Calculations on Mn2V2Cr3Ru (Pmmm) with PBEsol (remark: doubtful) yield a DOS within ~0.2 eV of E_F of 0.836 states/eV per atom, a spin polarization near E_F of 39.24 % and a largest atomic spin magnetic moment of 2.251 μ_B.

Calculations on Hf2TaRu intermetallic (P4/mmm, no. 123) with WC yield a DOS within ~0.2 eV of E_F of 0.888 states/eV per atom and a Fermi-surface average of v_F of 4.253 10⁵ m/s.

Calculations on the manganese iron arsenide Mn2FeAs (F-43m, no. 216) (+2% equibiaxial strain in (110)) with PBEsol (remark: doubtful) yield a DOS within ~0.2 eV of E_F of 0.771 states/eV per atom, a Fermi-surface average of v_F of 1.646 10⁵ m/s, a spin polarization near E_F of 96.67 %, a largest atomic spin magnetic moment of 2.660 μ_B, a magnetocrystalline anisotropy per atom (positive favours an easy axis over an easy plane) of 0.007 meV atom⁻¹ and a magneto-crystalline anisotropy energy (MAE) per volume (positive values favour an easy axis) of 0.092 MJ/m³.

Calculations on RuCoPtPd intermetallic (Pmmm, no. 47) (with the lattice vectors of FeCoPtPd) with PBEsol yield a DOS within ~0.2 eV of E_F of 1.531 states/eV per atom, a Fermi-surface average of v_F of 3.113 10⁵ m/s, a spin polarization near E_F of -11.06 %, a largest atomic spin magnetic moment of 1.385 μ_B, a magnetocrystalline anisotropy per atom (positive favours an easy axis over an easy plane) of -0.213 meV atom⁻¹ and a magneto-crystalline anisotropy energy (MAE) per volume (positive values favour an easy axis) of -2.619 MJ/m³.

With TM, we obtain for the vanadium molybdenum silicide VMo5Si2 (P-4m2, no. 115) (with the lattice vectors of VMo5Ge2) a DOS within ~0.2 eV of E_F of 0.510 states/eV per atom.

With MS-B86bl, we obtain for RbIn2TiCl6 (R3) (+0.75% biaxial strain in the (0001) plane) a DOS within ~0.2 eV of E_F of 0.496 states/eV per atom, a spin polarization near E_F of 100 % and a largest atomic spin magnetic moment of 0.928 μ_B.

With BEEF-vdW, we obtain for Hf3Mn2Co2 intermetallic (C2/m, no. 12) a DOS within ~0.2 eV of E_F of 0.942 states/eV per atom, a spin polarization near E_F of -11.88 % and a largest atomic spin magnetic moment of 3.224 μ_B.

With HSE06, we obtain for BaPtAl2 (Cmcm) a DOS within ~0.2 eV of E_F of 0.473 states/eV per atom.

Calculations on the scandium cobalt gallium germanide Sc3CoGa3Ge2 (P-62m, no. 189) (uniaxially strained by -1.5% along [1-100]) with MS-B86bl yield a DOS within ~0.2 eV of E_F of 0.291 states/eV per atom.

With PBEsol, we obtain for Ag2AuSn intermetallic (P4/mmm, no. 123) a DOS within ~0.2 eV of E_F of 0.314 states/eV per atom and a Fermi-surface average of v_F of 11.14 10⁵ m/s.

With rSCAN, we obtain for kotulskite (PdTe) (P63/mmc, no. 194) a DOS within ~0.2 eV of E_F of 0.516 states/eV per atom and a Fermi-surface average of v_F of 5.803 10⁵ m/s.

With TM, we obtain for CrPt4Ni3 intermetallic (I4/mmm, no. 139) (uniaxially strained by -2.4% along [001]) a DOS within ~0.2 eV of E_F of 1.147 states/eV per atom, a spin polarization near E_F of -15.90 % and a largest atomic spin magnetic moment of 2.281 μ_B.

With LDA, we obtain for CaWF6 (Fm-3m) a DOS within ~0.2 eV of E_F of 1.813 states/eV per atom.

With r2SCAN, we obtain for the nickel silicide Ni5Si (Cmmm, no. 65) a DOS within ~0.2 eV of E_F of 0.820 states/eV per atom, a spin polarization near E_F of -51.51 % and a largest atomic spin magnetic moment of 0.404 μ_B.

With r2SCAN+rVV10, we obtain for MoTaS4 (P-6m2) (-1.5% uniaxial strain along [0001]) a DOS within ~0.2 eV of E_F of 0.390 states/eV per atom, an elastic strain energy of 0.905 meV atom⁻¹ and a uniaxial stress (+ tensile, − compressive) of -0.899 GPa.

With HSE06, we obtain for W2Pd3Pt3 intermetallic (C222, no. 21) a DOS within ~0.2 eV of E_F of 0.473 states/eV per atom, a G_H of 117.6 GPa, a Hill Young's modulus E_H of 310.7 GPa, a Poisson's ratio ν_H in the Hill approximation of 0.321, a longitudinal sound velocity v_l (polycrystalline) of 5.000 km/s and an aggregate shear-wave velocity V_S of 2.569 km/s.

Calculations on As4SSe5 (C2/m, no. 12) with mTASK yield a DOS within ~0.2 eV of E_F of 0.089 states/eV per atom.

With LDA, we obtain for Ta5Mo (Cmmm) (at 8 GPa) a DOS within ~0.2 eV of E_F of 1.097 states/eV per atom.

Calculations on SrMgPt4Sn2 (R-3m) with rSCAN yield a DOS within ~0.2 eV of E_F of 0.329 states/eV per atom.

Calculations on In2CO (R-3m, no. 166) (ε_biax = +1.6% in the (0001) plane, all other strains zero) with vdW-DF2 yield a DOS within ~0.2 eV of E_F of 0.158 states/eV per atom.

With HSE06, we obtain for In5SbAs4 (I4/mmm, no. 139) (under 0.5 GPa) a DOS within ~0.2 eV of E_F of 0.446 states/eV per atom.

With r2SCAN, we obtain for the hafnium silicide Hf3Si (Cmcm, no. 63) a DOS within ~0.2 eV of E_F of 0.526 states/eV per atom.

With LDA, we obtain for SrMgAl4 (P6/mmm) (on the lattice of SrMgGa4) a DOS within ~0.2 eV of E_F of 0.402 states/eV per atom.

With r2SCAN, we obtain for Y4AuAsSe2 (P2/m) (-0.8% uniaxial strain along [010]) a DOS within ~0.2 eV of E_F of 0.526 states/eV per atom, an elastic strain energy of 0.467 meV atom⁻¹ and a uniaxial stress (+ tensile, − compressive) of -0.719 GPa.

Calculations on the barium iron bismuth oxide Ba2FeBiO6 (Fm-3m, no. 225) with PBEsol (remark: not the ground state) yield a DOS within ~0.2 eV of E_F of 0.202 states/eV per atom, a spin polarization near E_F of -78.38 % and a largest atomic spin magnetic moment of 2.513 μ_B.

With WC, we obtain for the titanium molybdenum germanide Ti3MoGe2 (P-3m1, no. 164) a DOS within ~0.2 eV of E_F of 0.743 states/eV per atom.

With rVV10, we obtain for Ti2Se3 (R-3m) (+2% uniaxial strain along [11-20], other dimensions held) a DOS within ~0.2 eV of E_F of 1.055 states/eV per atom, an elastic strain energy of 2.329 meV atom⁻¹ and a uniaxial stress (+ tensile, − compressive) of 1.939 GPa.

Calculations on the molybdenum phosphide MoP (I41md, no. 109) with PBEsol yield a DOS within ~0.2 eV of E_F of 0.595 states/eV per atom and a Fermi-surface average of v_F of 4.075 10⁵ m/s.

Calculations on Ti3Ru2Fe (P4/mmm) (at 12 GPa) with OFR2 yield a DOS within ~0.2 eV of E_F of 0.270 states/eV per atom.

With PBEsol, we obtain for Co2Ir3Al4 intermetallic (Pmmm, no. 47) (with the lattice vectors of Co2Cu3Al4) a DOS within ~0.2 eV of E_F of 0.606 states/eV per atom, a spin polarization near E_F of -54.98 % and a largest atomic spin magnetic moment of 1.507 μ_B.

With LDA, we obtain for the nickel palladium silicide NiPdSi2 (Pmc21, no. 26) (remark: doubtful: the average over energy may be far from the value at the Fermi level itself, and can even change the other way) a DOS within ~0.2 eV of E_F of 0.250 states/eV per atom.

Calculations on Hf3Ni3Ge2Si (P-62m, no. 189) (+3.6% equibiaxial strain in (10-10)) with vdW-DF-cx yield a DOS within ~0.2 eV of E_F of 0.513 states/eV per atom.